Simulation summary

r2SCAN meta-GGA gives the rhodium iridium sulfide RhIr3S6 [R3, no. 146] (temperature: 300) a lattice thermal conductivity κL in the c direction at 300 K from the phonon BTE with the r2SCAN functional of 25.98 W/(m K).

phonons alone in r2SCAN, at 300 K gives the zirconium titanium carbide ZrTi4C5 [I4/m, no. 87] (spin-orbit: if heavy) a ρph(300 K) of 16.44 uOhm cm and an electron λ_mfp (300 K, r2SCAN, any SOC correction applied) of 18.1 nm.

r2SCAN+U+rVV10 gives Mg3NiO4 [R-3m] a formation energy per atom of -2.60 eV/atom.

r2SCAN+rVV10 gives Y3Te4 [R-3m] a G of 18 GPa and a Young's modulus of 46 GPa.

HSE06 hybrid DFT gives Mg2Cd8Sb3As17 [C2, no. 5] a theoretical minimum direct energy gap of 1.26 eV.

r2SCAN+rVV10 predicts that CuSeS [P213, no. 198] has a G of 35 GPa and a Young's modulus of 93 GPa.

r2SCAN+rVV10 gives a (001)-oriented surface of tin antimonide SnSb2 [P4/mmm, no. 123] a vacuum work function of 4.56 eV.

r2SCAN+rVV10 predicts that In5AsP4(132) surface [I-4, no. 82] has a surface energy per unit area of 0.82 J m-2.

phonons alone in r2SCAN, at 300 K predicts that Pr4Zn3Si5 [P-6m2] has an electronic mean free path ℓ at T = 300 K calculated with r²SCAN of 7.2 nm.

HSE06 hybrid DFT predicts that the hafnium tin oxide HfSnO4 [Cmmm, no. 65] (temperature: 300) has a c-axis κl at T = 300 K obtained by solving the BTE at the HSE06 level of 47.87 W/(m K).

r2SCAN meta-GGA gives the barium ruthenium oxide BaRu2O8 [Fddd, no. 70] (remark: the magnetic order is undecided) a total magnetic moment per atom of 0.18 Bohr magnetons per atom.

r2SCAN, harmonic predicts that Cs2Tl8Al10HfGe9O40 [P-4, no. 81] has a min. optical phonon freq. at Γ (DFT-r2SCAN, neg. if imag.) of 20 1/cm, a r2SCAN frequency of the highest-lying Γ phonon before the LO-TO correction of 963 1/cm, a min. cell-doubling phonon freq. (r2SCAN, imaginary as negative) of 14 1/cm, a r2SCAN most negative phonon frequency (0 if no imaginary modes) of 0 1/cm, a maximum phonon frequency (r2SCAN) of 963 1/cm and a r²SCAN mean phonon frequency of 382 1/cm.